When YCo2Si2 (I4/mmm) is calculated with WC, the calculated VBM–CBM gap is 0.00 eV.

We ran PBEsol on cubic Rb3TeF (#221) (+3% biaxial strain in the (001) plane) and found that its E(ε) − E(0) is 7.119 meV/atom and its average in-plane stress (σxx + σyy)/2 (tensile > 0) is 1.178 GPa.

When orthorhombic MgGa2S4 (#63) is calculated with rVV10 (remark: doubtful: it includes the strain energy of another functional's geometry), the ΔEf is -0.80 eV/atom.

We ran rVV10 on tetragonal CaMnAs (#129) and found that its bulk modulus is 64 GPa.

We ran PBEsol on trigonal YCu2P2 (#164) (remark: without LO-TO splitting) and found that its highest Γ-point phonon frequency is 332 1/cm.

When tetragonal ordered Ta1.5Nb0.5Mo (#123) is calculated with r²SCAN, the average DOS within approximately ±0.2 eV of the Fermi level is 0.935 states/eV per atom, the Drude ħω_p (rms average over x, y and z) is 6.937 eV, the basal-plane Drude plasma energy ħω_p is 7.554 eV, the intraband plasma frequency ωp (E ∥ c) is 5.500 eV, the direction-averaged ρλ is 6.502 10⁻¹⁶ Ω m² and the basal-plane ρλ is 5.435 10⁻¹⁶ Ω m².

We ran PET-OMat-S (machine-learned potential) on rhombohedral ordered In0.8Al0.2N (#160) (-1.5% uniaxial strain along [1-100]) and found that its E(ε) − E(0) is 1.628 meV/atom and its uniaxial stress (tension positive) is -2.357 GPa.

When rhombohedral Ga3BP4 (#160) (+1% uniaxial strain along [0001]) is calculated with r²SCAN, the E(ε) − E(0) is 1.191 meV/atom and the uniaxial stress (tension positive) is 2.106 GPa.

When monoclinic Ca2Pt2Cd (#12) is calculated with mTASK, the calculated VBM–CBM gap is 0.00 eV.

When trigonal HgZnSSe (#156) (+3% biaxial strain in the (0001) plane) is calculated with HSE06, the calculated minimum direct band gap is 0.867 eV.

We ran HSE06 on orthorhombic Cd4HgS4Te (#44) (+1% biaxial strain in the (001) plane) and found that its minimum optical phonon frequency ω_min at the Γ point (imaginary modes negative) is 30.63 1/cm.

When Ru (+3% uniaxial strain along [11-20], other dimensions held) is calculated with rSCAN, the calculated VBM–CBM gap is 0.00 eV. When unstrained Ru (hexagonal, P63/mmc) is measured, the band gap is 0 eV (a metal, no gap).

We ran PET-OMat-S (machine-learned potential) on monoclinic VP4 (#15) (remark: without LO-TO splitting) and found that its highest Γ-point phonon frequency is 466 1/cm.

We ran PBEsol+DMFT on orthorhombic NbRuPdCu (#47) (on the lattice of NbRuNiCu) and found that its largest long-lived d-shell local moment in the paramagnetic state is 0.085 μ_B, its largest instantaneous d-electron local moment is 1.714 μ_B and its mass enhancement m*/m is 1.089.

We ran HSE06 on trigonal WSi2C3 (#156) and found that its average DOS within approximately ±0.2 eV of the Fermi level is 0.201 states/eV per atom.

When tetragonal BaAu2P4 (#139) is calculated with PET-OMat-S (machine-learned potential), the ΔEf is -0.39 eV/atom.